DFT results

Compound & Space group & Method & Remark & Energy relative to the Fmmm ordering [meV per atom] \\
\hline
Ti$_{3}$NbMn$_{4}$ & Pmmm & PET-OMat-S (machine-learned potential) & - & 5.271 \\
K$_{2}$TeI$_{2}$Br$_{2}$ & Amm2 & WC & doubtful: it includes the strain energy of another functional's geometry & 13.26 \\
Au6ZnGa & Cmmm & DFT-LDA & doubtful: it includes the strain energy of another functional's geometry & 1.585 \\
SrCa$_{3}$Ir$_{2}$Ag$_{2}$N$_{2}$ & Pmma & HSE06 hybrid DFT & doubtful: it includes the strain energy of another functional's geometry & -5.287 \\
Pt$_{6}$GeSi$_{2}$ & Cmmm & SCAN & doubtful: it includes the strain energy of another functional's geometry & -4.049 \\
In$_{2}$Au$_{4}$SbBi & F222 & HSE06 hybrid DFT & doubtful: it includes the strain energy of another functional's geometry & 6.334 \\
Zr$_{2}$TiCo$_{3}$Cu$_{6}$ & Cmcm & r2SCAN+rVV10 & doubtful: it includes the strain energy of another functional's geometry & -2.056 \\
Li$_{3}$NpS$_{4}$ & Pmmm & HSE06 hybrid DFT & doubtful: it includes the strain energy of another functional's geometry & 115.9 \\
Cu$_{3}$AgO$_{4}$ & Pmmm & vdW-DF3-opt1 & doubtful: it includes the strain energy of another functional's geometry & 24.48 \\